DFT results

We ran r²SCAN ΔSCF on r²SCAN+rVV10 geometries on a surface Hf atom (bonded to 6 O, and to N of the adsorbate; 1.8 Å below the adsorbate-free surface's top heavy atom; one of 2 alike) beside the adsorbed product of the step O-Hf(C5H5)(NMe2)2* + O3 → O-Hf(NMe2)2(C5H5O3)* (earlier: HfCp(NMe2)3 binds at O-H and loses NMe2 as HNMe2) on hydroxylated m-HfO₂(1̄11) with terminal and bridging OH coverages of 2.3 and 2.3 nm⁻² (coverage 0.76 per nm²) (remark: its lab check passed, but had no case like this; the product may have lower forms; less sure for a transition metal in a compound) and found that its core-level Hf 4f7/2 binding-energy shift (relative to the substrate's own line) is -0.02 eV, its initial-state part of the Hf 4f7/2 shift (relative to the substrate's own line) is 0.00 eV and its final-state (screening) part of the Hf 4f7/2 shift (relative to the substrate's own line) is -0.02 eV.